DFT results

Calculations on the reaction Ru(dmbd)(CO)2* → Ru(dmbd)(CO)* + CO* on Ru(0001) (dmbd: 2,3-dimethylbutadiene) with harmonic transition-state theory on rev-vdW-DF2 (remark: this method missed its lab check on barriers) yield a log10 of the forward rate constant in s⁻¹ (200 °C) of 9.2, a log10 of the forward rate constant in s⁻¹ (300 °C) of 10.1, a log10 of the forward rate constant in s⁻¹ (400 °C) of 10.7 and a log10 of the backward rate constant in s⁻¹ (300 °C, per site at unit coverages) of 7.7.
Calculations on the reaction Mo((CH3)3CN)2* + O* → Mo(CH3C(CH2)(CH3)N)((CH3)3CN)* + OH* on Mo(111) with harmonic transition-state theory on optB88-vdW//rev-vdW-DF2 (remark: the same calculation in rev-vdW-DF2 missed its lab check on barriers) yield a log10 of the forward rate constant in s⁻¹ (200 °C, per site at unit coverages) of 3.6, a log10 of the forward rate constant in s⁻¹ (300 °C, per site at unit coverages) of 5.2, a log10 of the forward rate constant in s⁻¹ (400 °C, per site at unit coverages) of 6.3 and a log10 of the backward rate constant in s⁻¹ (300 °C, per site at unit coverages) of 8.9.